Compound	Symmetry	Case	Theory	Remark	Result
W3MoSe4Te4	Cm	-	DFT-LDA	-	harmonic mean of the directional hole effective masses 1.323 mₑ
CaMgF4	#36	under 16 GPa pressure	DFT (PBE)	doubtful	harmonic mean of the directional hole effective masses 3.175 mₑ
HfTi2GeO8	#44	fixed HfSn2GeO8 cell	GLLB-SC	-	harmonic mean of the directional hole effective masses 2.474 mₑ
CdMg5Te6	#5	-1% uniaxial deformation along [010]	r2SCAN meta-GGA	-	harmonic mean of the directional hole effective masses 0.510 mₑ
Mo3S4Se2	-	sheet	DFT (PBEsol)	-	harmonic mean of the directional hole effective masses 0.615 mₑ
Mg3SeTe2	Imm2	-	DFT (PBEsol)	doubtful	harmonic mean of the directional hole effective masses 0.757 mₑ
zinc-blende SiGe	F-43m	+1.5% biaxial strain in the (001) plane, other dimensions held	DFT (PBE)	-	harmonic mean of the directional hole effective masses 0.109 mₑ; E(ε) − E(0) 5.292 meV atom⁻¹; average in-plane stress (tensile positive) 2.478 GPa
GeHf5N8	I-4	-2.25% biaxial strain in the (001) plane	DFT (PBE)	doubtful	harmonic mean of the directional hole effective masses 1.532 mₑ
GeSi5	#44	strained +2.4% in shear between [100] and [001]	r2SCAN meta-GGA	-	harmonic mean of the directional hole effective masses 0.210 mₑ; E(ε) − E(0) 2.970 meV atom⁻¹; stress in shear 1.935 GPa
Sn3GeS8	-	two-dimensional structure, +2% uniaxial strain along the shortest lattice vector	r2SCAN meta-GGA	doubtful	harmonic mean of the directional hole effective masses 0.598 mₑ
SnZnTe2	#160	-	GLLB-SC	-	harmonic mean of the directional hole effective masses 0.314 mₑ
TlNaCl2	P4/mmm	-	revPBE	-	harmonic mean of the directional hole effective masses 1.222 mₑ
Mn2SO4	P2/c	-	revPBE	-	harmonic mean of the directional hole effective masses 0.561 mₑ; maximum atom-resolved spin moment 4.351 μ_B
ScGaGeSiO7	#1	-	optB88-vdW	-	harmonic mean of the directional hole effective masses 3.019 mₑ
Sr2BiTaO6	#25	-	DFT (PBE)	doubtful	harmonic mean of the directional hole effective masses 1.179 mₑ
SnSi4C5	R3m	+1% biaxial strain in the (0001) plane, other dimensions held	DFT (PBE)	-	harmonic mean of the directional hole effective masses 0.613 mₑ; E(ε) − E(0) 3.459 meV atom⁻¹; average in-plane stress (tensile positive) 4.767 GPa